Computed values

Compound, Symmetry, Case, Method, Result
CuRu2Ti3, #123, "+2.4% uniaxial deformation along [001], cell otherwise fixed", PET-MAD-S 1.6 (machine-learned potential), energy difference ΔE with respect to the unstrained lattice 4.748 meV per atom; uniaxial stress (tension positive) 4.289 GPa
Lu4PAsSb2, P2/m, -, HSE06, theoretical bandgap 0.00 eV
Al4GaAs4Sb, #44, "(001) in-plane biaxial strain of +1.5%, no out-of-plane cell relaxation", PBEsol, effective mass of electrons 0.09 m0
ZnPd2In, P4/mmm, -, PET-OMat-S (machine-learned potential), bulk modulus K 123 GPa